First-principles data

* molybdenum on the silicon site near the a-SiO2/1L-MoS2 interface, 6.9 Å into the amorphous SiO2 from interface 2, at a site bonded to 4 O: HISS (remark: one site in one model; the same calculation in HSE06 missed its lab check) defect level (+1/0) above the valence band edge of monolayer MoS2 0.34 eV